First-principles data

When a free-standing ZrO2 slab (parent phase: monoclinic P21/c, orientation: (100), cation layers: 6) (1 HCl adsorbed on each surface per 28 Å² cell) is calculated with r2SCAN on r2SCAN+rVV10 geometries (remark: not checked against measurements), the surface energy per unit area (mean of both faces, relative to the crystal and free HCl at 0 K) is 0.6 J m-2, the energy above the monoclinic bulk (space group P21/c), with HCl referenced to the free molecule at 0 K is 183.6 meV per cation and the total-energy change on adsorption per HCl added to the pristine slab (negative if stabilizing) is -1.891 eV.